First-principles data

## gaseous BeI, name: beryllium monoiodide
ωB97M-V//ωB97X-D3(BJ) results
Be 2s component of the MO hosting the attached electron after geometry relaxation of the anion: 72 %
I 5p component of the MO hosting the attached electron after geometry relaxation of the anion: 16 %
proportion of the additional electron's orbital in the relaxed negative ion not described by the free atoms' occupied shells: 10 %
root-mean-square radius of the excess electron's orbital at the optimized anion geometry: 2.2 Å